Calculated properties

DFT-r2SCAN run on YAg₂Ga (space group P6₃/mmc) finished: theoretical bandgap = 0.0 eV
r2SCAN+U run on Fe9Al15O32 (space group C2) finished: shear elastic modulus = 84.2 GPa, tensile modulus = 222 GPa, lateral contraction ratio ν = 0.32, volumetric mass density = 4.31 g/cm^3, modulus of hydrostatic compression = 204 GPa, AU = 1.1
DFT-r2SCAN run on YScNi₂ (space group Amm2) finished: Y-site Vzz = 1.12 ×10²¹ V/m², EFG asymmetry parameter η at the Y site = 0.62, Sc-site Vzz = -1.35 ×10²¹ V/m², EFG asymmetry parameter η at the Sc site = 0.41, absolute value of eQV_zz/h at the scandium nucleus = 7.17 MHz, highest zero-field quadrupole resonance frequency of the Sc nuclei = 1.51 MHz
DFT-r2SCAN run on MnAuZn6 (space group P4/mmm) finished: formation energy from the elements = -0.1 eV/atom
r2SCAN+rVV10 run on Bi₂S₃ (space group C2/m) finished: mean Bader basin volume V_Bader of Bi = 22.8 Å³, mean Bader basin volume V_Bader of S = 29.7 Å³
DFT-r2SCAN run on Ca₃Mg₂Zn (space group P4/mmm) finished: formation energy from the elements = -0.1 eV/atom
DFT-r2SCAN run on Cu₂Au₃Al (space group Cmmm) finished: mean Bader basin volume V_Bader of Cu = 11.1 Å³, mean Bader basin volume V_Bader of Au = 20.4 Å³, mean Bader basin volume V_Bader of Al = 6.1 Å³
DFT-r2SCAN run on La₂RhPt₃Sb₄ (space group P4̄m2) finished: avg. Bader charge (La) = 1.64 e, avg. Bader charge (Rh) = -0.73 e, avg. Bader charge (Pt) = -1.18 e, avg. Bader charge (Sb) = 0.25 e
DFT-r2SCAN run on NbNiP₂ (space group Pnma) (remark: metallic, and in good metals electrons carry most of the heat) finished: κe (Wiedemann–Franz, 300 K) = 19 W/mK, ratio of bulk modulus to shear modulus = 1.73, vl = 7.10 km/s, transverse speed of sound = 4.05 km/s, average sound speed v_avg = 4.50 km/s, TD = 560 K, κL,min = 1.5 W/mK
DFT-r2SCAN run on Fe5Rh4Pt (space group P4/mmm) finished: largest local spin moment inside an integration sphere = 3.44 μB
DFT-r2SCAN run on Na₂Y₂B₂TeO₁₀ (space group P2₁/c) finished: ratio of bulk modulus to shear modulus = 2.26, vl = 6.28 km/s, transverse speed of sound = 3.31 km/s, average sound speed v_avg = 3.71 km/s, TD = 481 K, κL,min = 1.4 W/mK
r2SCAN+rVV10 run on PuI₂ (space group P6₃mc) finished: avg. Bader charge (Pu) = 1.38 e, avg. Bader charge (I) = -0.69 e